Computed values

Formula & Symmetry & System & Method & Remark & Result \\
\hline
InGa$_2$AlP$_4$ & Pmm2 & - & rVV10 & doubtful: it includes the strain energy of another functional's geometry & formation energy -0.41 eV per atom \\
CuInSiS$_4$ & I-4 & (001) in-plane biaxial strain of -0.5% & hybrid DFT (HSE06) & - & calculated band gap 2.80 eV \\
ZnCd4SSe4 & Imm2 & - & MACE-MPA-0 (machine-learned potential) & - & volume 28.0 Å³ per atom \\
BaSrLa$_4$Ca$_2$O$_{10}$ & I422 & - & DFT (r2SCAN) & - & volume 16.5 Å³ per atom \\
Nb$_2$Ag & C2/m & - & r2SCAN+SOC & - & volume 17.6 Å³ per atom \\
Rb$_2$GaScO$_4$ & P2/m & - & DFT (r2SCAN) & - & density 5.225 g/cm³; mean distance to the nearest neighbour 2.271 Å; lattice constant a 5.504 Å; lattice constant b 3.175 Å; lattice constant c 6.624 Å; β of the conventional cell 106.3 ° \\
Cs$_2$SiCl$_4$Br$_2$ & I4/mmm & - & DFT (r2SCAN) & without LO-TO splitting & highest zone-center phonon 403 cm⁻¹ \\
Zn2SiO4 & Cmmm & - & optB88-vdW & - & hole mass (harmonic mean over directions) 2.086 m_e \\
Pb$_3$Zn$_2$STe$_4$ & Cm & - & DFT (r2SCAN) & doubtful & electron effective mass 0.87 electron masses \\
LaHf$_2$Zn$_3$In$_6$ & C2/m & - & DFT (r2SCAN) & - & density 8.945 g/cm³; mean distance to the nearest neighbour 2.983 Å; lattice constant a 10.85 Å; lattice constant b 6.239 Å; lattice constant c 7.578 Å; β of the conventional cell 90.08 ° \\
CaAuAlSi2 & I-4m2 & - & DFT-PBEsol & without LO-TO splitting & highest zone-center phonon 464 cm⁻¹ \\
MnCo2Al3 & Cmmm & - & DFT-PBEsol & not the ground state & formation energy -0.44 eV per atom \\